Calculated properties

Crystal	Symmetry	Method	Result
Co3PdSi4	R3	PET-OMat-S (machine-learned potential)	single-crystal elastic constant C44 77.16 GPa
Li8TiO6	P63cm	rigid-ion Morse (force field)	single-crystal elastic constant C44 41.49 GPa; Poisson's ratio (Hill) 0.338; polycrystalline longitudinal sound velocity 8.240 km/s; polycrystalline transverse sound velocity 4.081 km/s; elastic Debye temperature θD 637.9 K
Pb2Al intermetallic	I4/mmm, #139	PET-OMat-S (machine-learned potential)	single-crystal elastic constant C44 2.45 GPa; Poisson's ratio (Hill) 0.425
rubidium lithium sulfide RbLiS	P63/mmc, #194	PET-OMAD-S+D3(BJ) (machine-learned potential)	single-crystal elastic constant C44 22.57 GPa; Poisson's ratio (Hill) 0.233; polycrystalline longitudinal sound velocity 4.328 km/s; polycrystalline transverse sound velocity 2.552 km/s; elastic Debye temperature θD 296.7 K